Compound & Symmetry & Functional & Formation energy [eV/atom] \\
\hline
Zn3MgO4 & P3m1, trigonal & MACE-MPA-0 (machine-learned potential) & -1.9 \\